- RuBiPb in Fdd2: r²SCAN (remark: doubtful: the cell and its end members may not have kept one structure) mixing enthalpy with respect to Pnnm RuBi2 and Pnnm RuPb2 67.56 meV per atom
- Ru2BiPb3 in C2/m: PET-MAD-S 1.6 (machine-learned potential) (remark: doubtful: the cell and its end members may not have kept one structure) mixing enthalpy with respect to Pnnm RuBi2 and Pnnm RuPb2 38.79 meV per atom